GeCS$_4$ (I$\bar{4}$, No. 82), Al$_\text{Ge}$ defect, 1 in 5 by DFT-LDA -> substitutional energy -0.89 eV
(11$\bar{2}$0) PbHCl surface (P6$_3$/mmc, No. 194), 5.9 Å film by PET-MAD-S 1.6 (machine-learned potential) -> E$_{surf}$ 0.25 J/m²
alpha-Si3N4 (P31c), O substituting for N (site 4 of 4), 1 in 16 by rev-vdW-DF2 (remark: doubtful: it includes the strain energy of another functional's geometry) -> substitutional energy 1.23 eV
HfZrTiGeO8 (P2) by DFT (PBEsol) -> static k value 17.7
MgZrInC (P$\bar{6}$m2, No. 187), O$_\text{C}$ defect, 1 in 8 by MACE-MPA-0 (machine-learned potential) -> substitutional energy -4.51 eV
Ni3N (P6322) by DFT (PBE) -> volume 9.9 Å^3/atom
WMoSi4 (P21/m), (010) surface, 6.8 Å film by rSCAN -> DOS within ~0.2 eV of E$_F$ 0.568 states/eV per atom
Pb$_4$Sn$_4$S$_4$TeSe$_3$ (I4/mmm, No. 139) by DFT-LDA -> ρ 7.161 g/cm³, mean NN distance 2.937 Å, lattice parameter along the a axis 8.369 Å, lattice constant c 11.89 Å, average nearest-neighbor distance around Se (CN = 6) 2.943 Å, average nearest-neighbor distance around Te (CN = 6) 3.028 Å
(11$\bar{2}$0) MgCd$_2$S$_2$Se surface (P3m1, No. 156), 6.3 Å film by DFT (PBE) -> mean NN distance 2.483 Å, film thickness measured between the outermost atomic centers 4.530 Å, min. internuclear distance 2.385 Å
Zn5S3Se2 (I-4m2), Bi substituting for Zn (next to 4 S), 1 in 25 by PBEsol+D3(BJ) (remark: doubtful: the moment doesn't fit the electron count, so bands are partly filled on this k-mesh) -> total magnetization of the cell 0.751 Bohr magnetons, maximum atom-resolved spin moment 0.397 Bohr magnetons
(110) cubic zirconium nitride surface, 6.4 Å film by DFT (PBE) -> work function φ 2.95 eV; vs expt.: ZrN (Fm-3m): work function = 3.9 eV
tetragonal silver indium selenide, Cu$_\text{i}^{×}$ defect, 32-atom cell by DFT (PBE) -> theoretical electronic gap between occupied and empty levels 0.000 eV